LDA gives the point defect I_S in LaCu₂Bi₂S₂O₄ [C2/m, no. 12] (1 in 8) (remark: doubtful: it includes the strain energy of another functional's geometry) a substitutional energy of -0.50 eV.

r2SCAN gives Br substituting for Se (site 3 of 3) in Cd4Se3Te [R3m] (1 in 12) a substitutional energy of 0.66 eV.

r2SCAN predicts that the point defect Al_Cu in Bi₂CuO₄ (bismuth copper oxide) [I4/mmm, no. 139] (1 in 5) has a substitutional energy of -4.08 eV.

MACE-MPA-0 (machine-learned potential) gives the point defect Li_Co in L21 MnCo₂Si (1 in 16) a substitutional energy of 0.81 eV.